DFT results

MgAg2SiS4 in I-42m
functional: PBEsol
static dielectric constant: 8

ordered Li0.5Na0.5AlS2 in I-4, constrained to the LiAgAl2S4 lattice
functional: PBEsol
static dielectric constant: 6